First-principles data

| compound | system | functional | remark | q_Bader of the reacting Mo atom at the transition state [e] | q_Bader of the reacting C atom at the transition state [e] | q_Bader of the reacting H atom at the transition state [e] |
|---|---|---|---|---|---|---|
| clean (110) facet of Mo | reaction SiH2(NEt2)2 → C8H21N2Si* + H* (by C-H scission; SiH2(NEt2)2 = bis(diethylamino)silane) at a full inhibitor layer of butanethiol (bound by BuSH → C4H9S* + ½ H2; 5.9 per nm²), less one molecule per cell,, 1.54 nm² supercell | r²SCAN+rVV10 | an unconfirmed saddle | 0.24 | -0.28 | -0.20 |